First-principles data

| formula | space group | theory | computed smallest valence-to-conduction band gap at the same k-point [eV] |
|---|---|---|---|
| SnGa₂ZnN₄ | #121 | DD-r2SCANH+SOC | 2.154 |